DFT results

r²SCAN predicts that a (100)-oriented surface of tetragonal lithium thiophosphate in I-42m, #121 (film 8.3 angstroms in thickness) has an electron affinity χ of 3.60 eV.